formula; symmetry; theory; arithmetic mean of the Voigt and Reuss shear moduli [GPa]; Hill-averaged Young's modulus [GPa]; highest zone-center phonon frequency of the computed cell [cm⁻¹]; ΔE_mix vs. F-43m GaSb and F-43m GaN [meV per atom]; Poisson's ratio (Hill); Vickers hardness (empirical model) [GPa]
Ga4SbN3; P-43m, cubic; PET-OMAD-S (machine-learned potential); 57.81; 148.9; 473.2; 473.2; 0.288; 8.730